* the gas-phase reaction ZnH2 → ZnH + H: PBE0-D3(BJ) Zn-H distance to the leaving ligand in the reactant 1.527 Å, total Wiberg-Mayer bond order to the leaving ligand 0.51, relaxed force constant of the bond that breaks 222 N/m, Bader charge on the leaving ligand in the reactant -0.37 e, electronic dissociation energy to unrelaxed fragments 333 kJ/mol
* gas-phase reaction ZnH(OiPr) → Zn(OiPr) + H: PBE0-D3(BJ) Zn-H distance to the leaving ligand in the reactant 1.497 Å, total Wiberg-Mayer bond order to the leaving ligand 0.67, relaxed force constant of the bond that breaks 242 N/m, Bader charge on the leaving ligand in the reactant -0.30 e, electronic dissociation energy to unrelaxed fragments 340 kJ/mol